Simulation summary

[RPBE//r2SCAN+rVV10] H/Si(100)-(2×1) with H-Si-Si-H dimers, etch step (*O)(*Si)(*SiH)SiF + HF(g) + H2O(g) → (*Si)(*SiH)SiF2···*OH + H2O(g) (HF adding across the Si-O back bond, with H2O as the proton's relay; O inserted in one of its back bonds), 1.18 nm² cell (remark: r2SCAN+rVV10 missed its lab check on barriers; a better way to the gas may need less): overall barrier (largest rise from any state to a later one, desorption included) = 1.01 eV